DFT results

Task: estimate the r2SCAN+rVV10 result for ScSb2S4Br (space group C2/m).
Answer: E_hull 0.0 meV/atom, energy of cohesion 3.94 eV/atom, mass density 4.16 g cm⁻³ and spin-orbit-corrected formation energy per atom -0.986 eV/atom